{"formula": "WMoS2Te2", "sg": "P3m1, #156", "case": "neutral tungsten-site vacancy (VW), 24-atom simulation cell, with respect to the elemental phases", "xc": "LDA", "remark": "doubtful: it includes the strain energy of another functional's geometry", "formation energy [eV]": 3.4}
{"formula": "Pb2TeS", "sg": "P4/mmm, #123", "case": "(110) face, 6.3 Å slab", "xc": "PBEsol", "mean distance to the nearest neighbour [Å]": 2.829, "distance between the film's outermost nuclei [Å]": 3.595, "shortest distance between two atoms [Å]": 2.636}
{"formula": "Mn2FeCo5", "sg": "I4/mmm, #139", "xc": "PBEsol", "formation energy [eV per atom]": 0.0}
{"formula": "Li2CdSiO4", "sg": "C2221", "xc": "PBE+D3", "remark": "doubtful", "hole mass (harmonic mean over directions) [m_e]": 2.584}